DFT results

r2SCAN predicts that skutterudite CeRu4P12 (at a pressure of 8 GPa) has a lowest optical phonon at the zone centre (negative if imaginary) of 94.61 cm⁻¹.

LDA gives Cd2ZnTe3 (Imm2) a lowest optical phonon at the zone centre (negative if imaginary) of 37.38 cm⁻¹.

PET-OMAD-S (machine-learned potential) gives SrBiO2I (Cmcm) (-1% [100] uniaxial strain) a lowest optical phonon at the zone centre (negative if imaginary) of 47.31 cm⁻¹.

GFN1-xTB (tight binding) predicts that PbGe7 (Pmm2) has a lowest optical phonon at the zone centre (negative if imaginary) of 32.05 cm⁻¹.

LDA predicts that alpha-Sr3P2O8 (under biaxial strain of +1.6% in the (0001) plane, other dimensions fixed) has a lowest optical phonon at the zone centre (negative if imaginary) of 45.32 cm⁻¹, a mean electronic relative permittivity of 3.201, a long-wavelength refractive index (mean over directions) of 1.789 and a birefringence (extraordinary less ordinary index) of 0.011.

PET-OMat-S (machine-learned potential) gives Co9Ag (Amm2) a lowest optical phonon at the zone centre (negative if imaginary) of 121.9 cm⁻¹.

PET-MAD-S 1.6 (machine-learned potential) gives TiTaW6 (Pmmm) a lowest optical phonon at the zone centre (negative if imaginary) of 117.9 cm⁻¹.

MACE-MPA-0 (machine-learned potential) gives Cd2MoC2 (Imm2) a lowest optical phonon at the zone centre (negative if imaginary) of 27.14 cm⁻¹.

PBEsol+D3 gives Ga2SeS (P-6m2) (under biaxial strain of -1.5% in the (0001) plane) a lowest optical phonon at the zone centre (negative if imaginary) of 23.50 cm⁻¹.

PBEsol gives rhombohedral barium titanate a lowest optical phonon at the zone centre (negative if imaginary) of 171.2 cm⁻¹, a mean electronic relative permittivity of 5.974, a long-wavelength refractive index (mean over directions) of 2.444 and a birefringence (extraordinary less ordinary index) of -0.101. As measured, BaTiO3 (P4mm) has an electronic permittivity of 5.4 and a refractive index of 2.4 (average index). As measured, BaTiO3 (tetragonal, P4mm) has a size of the birefringence of 0.055 (single crystal, at 589 nm, 298 K).

PET-MAD-S 1.6 (machine-learned potential) predicts that MgHgS2 (R3m) (+3% biaxial strain in the (0001) plane, other dimensions held) has a lowest optical phonon at the zone centre (negative if imaginary) of 50.13 cm⁻¹.

EAM (force field) gives Fe3CoNi2 (C2/m) a lowest optical phonon at the zone centre (negative if imaginary) of 75.27 cm⁻¹.

PBE predicts that LaYAl2O6 (R32) has a lowest optical phonon at the zone centre (negative if imaginary) of -83.98 cm⁻¹.

PBEsol predicts that ScLuO3 (P3m1) has a lowest optical phonon at the zone centre (negative if imaginary) of 149.8 cm⁻¹, a mean electronic relative permittivity of 4.765, a long-wavelength refractive index (mean over directions) of 2.183 and a birefringence (extraordinary less ordinary index) of -0.067.

SevenNet-l3i5 (machine-learned potential) predicts that Ca2TiVO6 (P4/mmm) has a lowest optical phonon at the zone centre (negative if imaginary) of -107.7 cm⁻¹.

PET-OMat-S (machine-learned potential) predicts that RbTiSSe (Pmm2) has a lowest optical phonon at the zone centre (negative if imaginary) of 48.09 cm⁻¹.